Relaxed structures from a DFT study of Si on C's site at the C core of the 90° Shockley partial in SiC (F-43m)

They can include metastable forms and reference structures, such as a clean host or a free molecule. Learned potentials proposed many of the starting structures, and made any amorphous part.

The defect in the dipole's cell (C287Si289), relaxed in r2SCAN:
576
Lattice="15.0888 -15.1411 0.0158 16.9147 15.1411 -0.0209 0 0 12.3218" pbc="T T T"
Si 17.46 -12.285 0.013
C 12.069 -10.384 0.011
Si 13.848 -9.761 0.01
C 8.443 -7.874 0.018
C 13.828 -7.871 0.007
Si 15.611 -7.249 0.006
C 15.643 -5.36 0.005
C 20.913 -5.396 0.003
Si 22.681 -4.807 0.019
Si 6.6 -4.692 0.012
C 22.713 -2.934 0.019
C 6.524 -2.802 0.007
Si 2.875 -2.195 0.013
Si 14.03 -2.196 0.001
C 2.618 -0.308 0.035
C 14.29 -0.314 0.002
Si 0.814 0.323 0.007
Si 6.051 0.361 0.018
C 16.278 2.209 -0.003
Si 18.08 2.84 -0.007
Si 12.825 2.896 -0.002
C 18.155 4.732 0
C 23.553 4.685 0.026
C 12.868 4.761 0.004
Si 25.354 5.34 0.005
Si 14.631 5.373 0.001
Si 19.952 5.353 0.004
C 9.338 7.234 -0.006
C 14.638 7.249 0.004
C 19.968 7.252 0.003
Si 11.103 7.842 0.015
Si 16.401 7.886 0
Si 21.756 7.889 0.007
C 11.08 9.704 0.04
C 16.363 9.774 -0.002
C 21.731 9.79 -0.002
Si 12.836 10.326 -0.007
Si 18.127 10.409 -0.005
C 18.03 12.299 -0.012
Si 24.465 -2.355 0.146
Si 10.913 0.5 0.137
Si 23.549 2.758 0.055
C 24.755 -0.52 0.441
Si 8.814 0.504 1.166
Si 26.4 -0.409 1.346
C 9.408 -2.729 1.449
C 20.03 -10.371 1.53
Si 16.51 -9.769 1.548
C 11.132 -7.874 1.548
C 16.492 -7.883 1.545
C 21.77 -7.893 1.536
Si 18.261 -7.253 1.543
Si 23.539 -7.31 1.548
Si 12.933 -7.244 1.548
C 18.286 -5.373 1.543
C 7.549 -5.293 1.548
C 12.965 -5.346 1.548
Si 20.058 -4.761 1.544
Si 9.366 -4.656 1.509
Si 14.771 -4.726 1.546
C 20.13 -2.878 1.539
C 14.875 -2.835 1.547
Si 16.691 -2.205 1.538
Si 11.336 -2.149 1.526
C 22.09 -0.389 1.505
C 16.929 -0.319 1.525
Si 18.753 0.308 1.497
Si 30.171 0.324 1.515
C 3.261 2.228 1.535
C 13.648 2.218 1.54
C 18.961 2.196 1.527
C 8.449 2.317 1.466
Si 15.426 2.847 1.539
Si 20.797 2.801 1.531
Si 4.983 2.901 1.517
Si 10.2 2.944 1.524
C 15.497 4.733 1.541
C 20.849 4.707 1.541
C 26.252 4.677 1.542
C 10.22 4.791 1.537
Si 6.695 5.395 1.507
Si 11.99 5.376 1.543
Si 17.276 5.367 1.54
C 17.291 7.258 1.541
C 22.668 7.253 1.549
Si 13.75 7.863 1.547
Si 19.071 7.891 1.54
C 19.04 9.787 1.537
Si 15.461 10.394 1.539
Si 20.82 10.432 1.536
C 15.367 12.285 1.529
Si 17.107 12.933 1.527
C 16.886 14.826 1.522
C 13.051 -12.919 1.551
Si 14.818 -12.289 1.553
C 14.743 -10.399 1.55
Si 11.14 -9.787 1.554
Si 7.545 -7.226 1.56
C 23.526 -5.469 1.554
Si 25.273 -4.869 1.617
C 3.824 -2.813 1.557
Si 26.996 -2.507 1.583
Si 21.898 -2.283 1.552
Si 5.609 -2.143 1.569
C 5.337 -0.257 1.614
C 11.755 -0.299 1.588
Si 3.482 0.343 1.566
Si 13.498 0.328 1.557
C 24.387 2.1 1.646
Si 26.296 2.737 1.561
Si 22.657 5.329 1.566
C 11.989 7.237 1.554
C 13.716 9.737 1.55
C 25.226 -3.036 1.693
Si 23.825 0.235 1.84
C 9.092 -0.276 2.893
Si 8.6 -2.102 3.021
C 29.305 -0.326 3.04
Si 21.305 0.265 3.032
Si 7.579 2.945 3.014
C 7.58 4.798 3.042
C 15.717 -12.923 3.092
Si 17.467 -12.285 3.094
C 12.066 -10.392 3.093
C 17.397 -10.401 3.088
Si 13.845 -9.766 3.09
Si 19.151 -9.762 3.081
C 8.443 -7.877 3.097
C 13.829 -7.875 3.087
C 19.131 -7.89 3.082
Si 15.611 -7.25 3.085
Si 20.894 -7.278 3.079
Si 10.237 -7.222 3.085
C 15.644 -5.363 3.084
C 20.899 -5.421 3.083
C 10.256 -5.296 3.072
Si 22.664 -4.853 3.087
Si 12.08 -4.699 3.087
Si 17.428 -4.735 3.083
Si 6.651 -4.634 3.094
C 22.667 -3.025 3.084
C 27.871 -2.959 3.145
C 12.162 -2.802 3.096
C 17.526 -2.849 3.08
C 6.645 -2.667 3.092
Si 2.867 -2.197 3.09
Si 14.02 -2.19 3.09
Si 19.313 -2.227 3.078
C 2.625 -0.306 3.089
C 14.292 -0.308 3.11
C 19.519 -0.339 3.064
Si 0.826 0.325 3.074
Si 10.864 0.346 3.09
Si 16.099 0.322 3.084
C 11.015 2.236 3.059
C 16.285 2.21 3.076
C 21.658 2.153 3.096
C 27.278 2.242 3.117
C 5.823 2.35 3.069
Si 18.087 2.839 3.071
Si 12.79 2.852 3.075
Si 29.058 2.86 3.077
C 12.848 4.732 3.082
C 18.16 4.734 3.077
C 23.55 4.681 3.126
Si 25.355 5.336 3.089
Si 9.343 5.393 3.073
Si 14.62 5.358 3.081
Si 19.958 5.357 3.08
C 9.337 7.245 3.081
C 14.631 7.238 3.086
C 19.978 7.264 3.079
Si 11.106 7.837 3.101
Si 16.397 7.88 3.081
Si 21.772 7.906 3.084
C 11.09 9.689 3.126
C 16.36 9.77 3.079
C 21.762 9.83 3.076
Si 12.838 10.321 3.114
Si 18.124 10.407 3.075
C 18.025 12.297 3.067
Si 14.466 12.913 3.069
Si 27.488 0.369 3.153
Si 6.015 0.5 3.216
Si 23.541 2.755 3.182
Si 24.35 -2.356 3.255
C 23.839 -0.511 3.713
Si 8.107 0.51 4.25
C 22.297 -0.506 4.403
C 8.439 2.319 4.549
C 13.052 -12.928 4.634
Si 14.819 -12.293 4.634
C 14.74 -10.402 4.631
C 20.031 -10.364 4.63
Si 11.154 -9.765 4.634
Si 16.509 -9.771 4.629
C 11.141 -7.861 4.626
C 16.49 -7.885 4.626
C 21.779 -7.882 4.619
Si 18.26 -7.255 4.622
Si 23.548 -7.286 4.635
Si 7.543 -7.226 4.637
Si 12.937 -7.241 4.626
C 18.285 -5.376 4.623
C 23.545 -5.43 4.64
C 7.548 -5.296 4.633
C 12.971 -5.346 4.623
Si 20.058 -4.769 4.621
Si 9.363 -4.658 4.624
Si 14.773 -4.727 4.624
C 20.13 -2.895 4.619
C 3.808 -2.831 4.625
C 14.88 -2.84 4.624
C 9.401 -2.732 4.62
Si 21.902 -2.333 4.608
Si 26.968 -2.273 4.645
Si 16.691 -2.205 4.621
Si 5.575 -2.144 4.629
C 26.758 -0.375 4.632
C 16.926 -0.32 4.622
Si 3.421 0.336 4.648
Si 13.433 0.34 4.647
Si 18.724 0.314 4.606
Si 30.179 0.317 4.593
C 3.256 2.229 4.623
C 13.636 2.22 4.62
C 18.946 2.204 4.615
Si 15.423 2.844 4.616
Si 20.775 2.82 4.618
Si 4.981 2.909 4.62
Si 10.195 2.899 4.597
C 15.495 4.731 4.621
C 20.84 4.721 4.625
C 26.279 4.736 4.633
C 10.217 4.763 4.608
Si 22.649 5.342 4.646
Si 6.7 5.399 4.593
Si 11.985 5.365 4.625
Si 17.276 5.363 4.618
C 11.989 7.23 4.637
C 17.29 7.254 4.62
C 22.665 7.261 4.629
Si 13.753 7.853 4.633
Si 19.07 7.886 4.62
C 13.725 9.72 4.642
C 19.037 9.78 4.614
Si 15.465 10.392 4.622
Si 20.815 10.422 4.614
C 15.374 12.285 4.612
Si 17.114 12.931 4.608
C 16.903 14.825 4.594
Si 25.302 -4.827 4.678
C 25.28 -2.969 4.73
Si 11.293 -2.152 4.651
C 5.164 -0.282 4.683
C 11.573 -0.268 4.694
C 24.568 2.148 4.738
Si 26.346 2.841 4.663
Si 24.993 0.26 4.949
C 7.826 -0.283 5.96
Si 21.501 0.259 6.04
Si 19.331 -2.222 6.15
Si 8.319 -2.135 6.093
C 19.622 -0.339 6.098
C 29.372 -0.335 6.142
Si 27.576 0.271 6.135
C 21.689 2.159 6.133
C 5.876 2.256 6.144
Si 7.59 2.933 6.101
C 7.58 4.789 6.127
Si 9.346 5.385 6.146
C 15.717 -12.924 6.175
Si 17.464 -12.283 6.175
C 12.058 -10.405 6.174
C 17.398 -10.396 6.169
Si 13.841 -9.772 6.172
Si 19.151 -9.742 6.163
C 8.441 -7.869 6.181
C 13.824 -7.878 6.168
C 19.138 -7.869 6.163
Si 15.609 -7.251 6.167
Si 20.908 -7.256 6.16
Si 10.24 -7.231 6.166
C 15.643 -5.361 6.166
C 20.927 -5.383 6.164
C 10.27 -5.321 6.152
Si 22.7 -4.789 6.18
Si 6.6 -4.691 6.172
Si 12.089 -4.711 6.163
Si 17.43 -4.734 6.163
C 22.751 -2.904 6.179
C 27.849 -2.92 6.179
C 6.524 -2.801 6.167
C 12.192 -2.821 6.161
C 17.533 -2.845 6.16
Si 2.878 -2.195 6.175
Si 14.029 -2.196 6.163
C 2.623 -0.308 6.197
C 14.288 -0.314 6.164
Si 0.822 0.324 6.172
Si 16.085 0.322 6.152
Si 6.053 0.362 6.178
C 16.277 2.209 6.158
C 27.274 2.17 6.184
C 11.072 2.345 6.153
Si 18.079 2.842 6.154
Si 23.545 2.761 6.221
Si 29.051 2.839 6.163
Si 12.825 2.896 6.16
C 18.154 4.733 6.16
C 23.549 4.688 6.187
C 12.869 4.761 6.165
Si 25.349 5.348 6.17
Si 14.632 5.371 6.165
Si 19.951 5.355 6.164
C 9.341 7.239 6.155
C 14.641 7.246 6.171
C 19.968 7.253 6.162
Si 11.106 7.849 6.178
Si 16.403 7.885 6.162
Si 21.756 7.89 6.167
C 11.083 9.713 6.204
C 16.367 9.772 6.161
C 21.731 9.791 6.157
Si 12.831 10.35 6.172
Si 18.13 10.408 6.156
C 18.034 12.297 6.15
Si 14.474 12.908 6.153
Si 24.521 -2.325 6.325
Si 10.913 0.501 6.298
C 25.047 -0.501 6.764
Si 8.813 0.505 7.327
C 26.578 -0.494 7.496
C 9.408 -2.728 7.61
C 22.154 -0.383 7.634
C 8.45 2.318 7.626
C 13.06 -12.93 7.713
Si 14.821 -12.291 7.714
C 14.742 -10.402 7.711
C 20.034 -10.367 7.691
Si 11.132 -9.795 7.715
Si 16.51 -9.769 7.709
C 11.13 -7.879 7.709
C 16.492 -7.883 7.706
C 21.777 -7.884 7.697
Si 18.263 -7.25 7.704
Si 23.548 -7.296 7.709
Si 7.542 -7.22 7.721
Si 12.93 -7.248 7.709
C 18.291 -5.369 7.703
C 23.542 -5.449 7.716
C 7.548 -5.29 7.709
C 12.965 -5.348 7.708
Si 20.065 -4.755 7.703
Si 9.366 -4.655 7.67
Si 14.77 -4.727 7.706
C 20.144 -2.871 7.696
C 3.828 -2.813 7.718
C 14.875 -2.836 7.707
Si 21.918 -2.274 7.707
Si 26.963 -2.33 7.723
Si 16.691 -2.204 7.698
Si 5.612 -2.143 7.73
Si 11.336 -2.149 7.687
C 11.754 -0.299 7.75
C 16.93 -0.319 7.686
Si 3.49 0.344 7.726
Si 13.497 0.328 7.719
Si 18.755 0.31 7.656
Si 30.186 0.315 7.681
C 3.266 2.23 7.696
C 13.648 2.218 7.701
C 18.96 2.199 7.687
Si 26.268 2.74 7.716
Si 15.426 2.847 7.701
Si 20.794 2.804 7.691
Si 4.987 2.904 7.678
Si 10.201 2.946 7.684
C 15.498 4.731 7.703
C 20.847 4.71 7.702
C 26.242 4.679 7.702
C 10.221 4.794 7.698
Si 22.653 5.333 7.726
Si 6.699 5.401 7.668
Si 11.991 5.379 7.704
Si 17.277 5.366 7.701
C 11.99 7.242 7.716
C 17.293 7.257 7.702
C 22.667 7.257 7.709
Si 13.75 7.868 7.709
Si 19.073 7.89 7.702
C 13.717 9.746 7.713
C 19.044 9.786 7.698
Si 15.465 10.393 7.701
Si 20.822 10.431 7.697
C 15.374 12.28 7.691
Si 17.113 12.93 7.689
C 16.897 14.823 7.684
Si 25.292 -4.842 7.782
C 5.342 -0.256 7.775
C 24.381 2.112 7.809
C 25.262 -3 7.868
Si 23.901 0.233 8.009
C 9.091 -0.276 9.054
Si 27.392 0.27 9.106
C 17.399 -10.4 9.248
Si 13.837 -9.777 9.25
Si 19.153 -9.761 9.241
C 13.824 -7.882 9.247
C 19.132 -7.889 9.243
Si 15.608 -7.254 9.246
Si 20.896 -7.276 9.239
Si 10.236 -7.222 9.245
C 15.644 -5.365 9.244
C 20.901 -5.419 9.243
C 10.255 -5.296 9.232
Si 22.667 -4.85 9.248
Si 12.079 -4.699 9.247
Si 17.429 -4.735 9.242
C 22.671 -3.025 9.242
C 17.529 -2.849 9.238
Si 19.319 -2.225 9.233
Si 8.6 -2.101 9.183
C 2.635 -0.307 9.247
C 19.539 -0.337 9.213
C 29.283 -0.332 9.174
Si 0.839 0.325 9.23
Si 16.1 0.322 9.245
Si 21.333 0.264 9.171
C 11.015 2.236 9.22
C 16.285 2.209 9.238
C 27.246 2.174 9.221
C 5.824 2.351 9.23
Si 18.087 2.839 9.233
Si 29.037 2.827 9.222
Si 7.58 2.946 9.175
Si 12.79 2.853 9.236
C 12.848 4.732 9.242
C 18.161 4.734 9.239
C 7.581 4.8 9.202
Si 25.349 5.345 9.245
Si 9.344 5.397 9.233
Si 14.621 5.357 9.241
Si 19.958 5.357 9.243
C 9.339 7.249 9.241
C 14.633 7.236 9.243
C 19.978 7.264 9.242
Si 16.399 7.879 9.242
Si 21.772 7.907 9.246
C 16.364 9.767 9.239
C 21.763 9.831 9.238
Si 18.127 10.405 9.236
C 18.03 12.294 9.227
Si 14.465 12.917 9.221
C 15.723 -12.923 9.251
Si 17.471 -12.284 9.254
C 12.053 -10.414 9.251
C 8.44 -7.871 9.256
Si 6.651 -4.633 9.256
C 27.846 -2.903 9.271
C 12.162 -2.802 9.256
C 6.646 -2.667 9.254
Si 2.871 -2.198 9.251
Si 14.021 -2.19 9.25
C 14.293 -0.308 9.271
Si 10.863 0.347 9.251
C 21.658 2.155 9.253
Si 23.531 2.765 9.337
C 23.545 4.689 9.285
Si 11.108 7.844 9.261
C 11.09 9.697 9.288
Si 12.828 10.355 9.257
Si 24.35 -2.348 9.411
Si 6.016 0.501 9.378
C 23.828 -0.512 9.831
Si 8.106 0.51 10.412
C 22.296 -0.512 10.553
C 26.713 -0.366 10.674
Si 30.189 0.315 10.718
C 8.439 2.319 10.71
C 16.911 14.825 10.738
C 13.05 -12.929 10.781
Si 14.819 -12.293 10.788
C 14.739 -10.403 10.79
C 20.031 -10.365 10.791
Si 11.152 -9.766 10.79
Si 16.508 -9.771 10.788
C 11.141 -7.862 10.784
C 16.489 -7.885 10.786
C 21.777 -7.884 10.78
Si 18.258 -7.256 10.782
Si 23.546 -7.289 10.796
Si 7.543 -7.226 10.799
Si 12.937 -7.241 10.786
C 18.282 -5.378 10.783
C 23.54 -5.434 10.803
C 7.549 -5.296 10.795
C 12.971 -5.347 10.782
Si 20.055 -4.772 10.781
Si 25.297 -4.829 10.84
Si 9.363 -4.658 10.784
Si 14.774 -4.727 10.784
C 20.125 -2.897 10.776
C 3.808 -2.831 10.787
C 14.882 -2.839 10.783
C 9.401 -2.731 10.78
Si 21.896 -2.34 10.764
Si 26.953 -2.268 10.802
Si 11.293 -2.152 10.811
Si 16.693 -2.205 10.779
Si 5.575 -2.144 10.791
C 5.164 -0.283 10.845
C 16.932 -0.32 10.779
Si 3.422 0.335 10.81
Si 13.434 0.339 10.807
Si 18.734 0.313 10.759
C 3.256 2.229 10.785
C 13.636 2.22 10.78
C 18.949 2.203 10.776
Si 15.423 2.844 10.777
Si 20.776 2.817 10.779
Si 26.341 2.839 10.781
Si 4.98 2.908 10.782
Si 10.195 2.899 10.758
C 15.495 4.731 10.781
C 20.841 4.719 10.787
C 26.277 4.735 10.776
C 10.217 4.763 10.768
Si 22.648 5.343 10.808
Si 6.7 5.397 10.753
Si 11.985 5.365 10.785
Si 17.276 5.363 10.78
C 11.988 7.229 10.796
C 17.291 7.254 10.782
C 22.665 7.262 10.791
Si 13.752 7.855 10.783
Si 19.071 7.885 10.782
C 13.723 9.723 10.78
C 19.038 9.78 10.777
Si 15.465 10.393 10.776
Si 20.815 10.422 10.776
C 15.374 12.284 10.763
Si 17.115 12.931 10.762
C 25.266 -2.972 10.893
C 11.573 -0.268 10.854
C 24.561 2.153 10.886
Si 24.941 0.264 11.053
C 7.825 -0.284 12.122
Si 27.667 0.375 12.089
Si 21.496 0.253 12.205
C 15.711 -12.924 12.334
C 17.396 -10.398 12.329
Si 19.148 -9.746 12.323
C 19.133 -7.875 12.323
Si 20.9 -7.264 12.321
Si 10.241 -7.232 12.326
C 10.271 -5.322 12.312
Si 12.089 -4.71 12.323
Si 17.429 -4.734 12.323
C 27.863 -2.959 12.312
C 12.192 -2.82 12.321
C 17.531 -2.846 12.32
Si 19.327 -2.225 12.31
Si 8.318 -2.136 12.255
C 19.619 -0.342 12.257
C 29.404 -0.331 12.264
Si 16.089 0.321 12.311
C 21.693 2.153 12.295
C 27.298 2.24 12.291
C 5.875 2.255 12.306
C 11.072 2.344 12.313
Si 7.588 2.931 12.263
Si 29.067 2.871 12.309
C 7.579 4.786 12.288
Si 9.344 5.381 12.307
Si 14.472 12.906 12.301
